Computed values

r2SCAN+rVV10 run on initially bare Ru(10-10), after adsorbing 8.7 H per nm², 0.92 nm² cell (remark: from a provisional projection; its electronic state is in doubt; r2SCAN+rVV10's magnetism here may be an artefact) finished: mean H-Ru ICOHP (added H bonded to 2 Ru) = -2.12 eV, mean H-Ru bond order ICOBI (added H bonded to 2 Ru) = 0.33